Simulation summary

DFT (r2SCAN) predicts that Ir2MgSn2 (No. 164) (remark: without LO-TO splitting) has a highest optical phonon frequency at Γ of 298 cm⁻¹.
DFT (r2SCAN) gives Au2Na2Se4Th (No. 12) a heat of formation of -1.1 eV/atom.